First-principles data

formula, system, functional, remark, height-matched single-line IR intensity gained per simulation cell [km/mol]
clean Si(001)-(2×1) surface, "gain peak (mostly the Si-H stretch of SiH3 bonded to Si; the 2nd highest in wavenumber of 3 such) in the infrared difference spectrum (after less before, reacting groups only, field normal to the surface, 20 cm-1 line width) of the step Si2H6(g) → Si2H5* + H* (at neighbouring atoms of two dimers in one row (bare Si and bare Ge)), cell area 2.4 nm²", r²SCAN+rVV10, not checked against measurements; the product may have lower forms, 15